First-principles data

crystal & symmetry & theory & V/N [Å³ per atom] \\
\hline
monoclinic AsHf₂O₂₄Ti₉ & P2 & r2SCAN & 10.6 \\
tetragonal Rh₄Te₄Ti₃ & I4̄2m & r2SCAN+rVV10 & 20.4 \\